Simulation summary

Nb2Mo2O9N (space group No. 1), middle pair / r2SCAN meta-GGA / minimum N–N separation: 3.764 Å
Cd2Sn4Zn2O7N (space group No. 1), far pair / r2SCAN+D3(BJ) / minimum N–N separation: 3.985 Å
Mg2Ac4Ni2O11N (space group No. 6), far pair / r2SCAN meta-GGA / minimum N–N separation: 4.829 Å
V4O9N (space group No. 1), middle pair / r2SCAN+D3(BJ) / minimum N–N separation: 1.273 Å
Sr2In4O7N (space group No. 28), middle pair / r2SCAN meta-GGA / minimum N–N separation: 3.410 Å